the reaction Ru(Me-amd)2(CO)2* → Ru(Me-amd)2(CO)* + CO* on Ru(0001) precovered with 15.7 Zn per nm² (1.59 nm² cell, Me-amd: N,N'-dimethylacetamidinate) was studied in optB88-vdW//rev-vdW-DF2 (remark: the same calculation in rev-vdW-DF2 missed its lab check on clean surfaces' barriers; the clean surface was searched harder than the layer; it binds differently on the clean surface), where its difference in gas-referenced transition-state energy between the covered and clean surfaces (covered − clean) equals 4.76 eV.
the step BH3* → BH2* + H* on hfac-precovered Rh(111) (1.3 hfac/nm²) (1.57 nm² cell, hfac: hexafluoroacetylacetonate) was studied in RPBE//rev-vdW-DF2 (remark: the clean surface's cell may differ in width), where its difference in gas-referenced transition-state energy between the covered and clean surfaces (covered − clean) equals 0.07 eV.
Within r2SCAN+rVV10//rev-vdW-DF2, the reaction Ir(EtCp)(chd)* → Ir(chd)* + (EtCp)* on Ir(111) precovered with 3.7 NH per nm² (1.61 nm² cell, chd: 1,3-cyclohexadiene) (remark: the same calculation in rev-vdW-DF2 missed its lab check on clean surfaces' barriers; the layer has a lower arrangement that the search missed; the search may have missed a lower arrangement of the layer; DFT didn't follow the whole path; the saddle is mainly another motion than the bond's breaking; it binds differently on the clean surface; the clean surface's value is doubtful) is found to have a difference in gas-referenced transition-state energy between the covered and clean surfaces (covered − clean) of 1.07 eV.